Crystal	Space group	Method	K_0 [GPa]
InHg₂CuSe₄	Cm	PET-OMAD-S (machine-learned potential)	52
ZnAsP	P3m1	DFT (PBEsol)	81